Calculated properties

crystal & functional & Si–H bond length in the adsorbate [Å] & Si–Br bond length in the adsorbate [Å] \\
\hline
SiH$_3$Br adsorbate on the silicon-terminated (112) face of tetragonal-phase WSi$_2$ & rev-vdW-DF2 & 1.49 & 2.26 \\